Calculated properties

Compound  Symmetry  Case  Method  Remark  Electron affinity χ [eV]
ZnSnBi2  I-42d  (110) surface, 6.9 Å film  HSE  doubtful  4.3
CsSb2TlZn2  No. 164  (11-20) surface, 9.0 Å thick layer  r²SCAN  -  2.8
Mg3N2  No. 167  (11-20) surface, 10.8 Å thick layer  BEEF-vdW  -  2.7
Hg3S2Se  No. 156  (11-20) surface, 8.4 Å thick layer  rMS-RPBEl  doubtful: the cells may differ in a second way, such as a distortion that only some of them made, so their differences needn't come from the stated change  4.5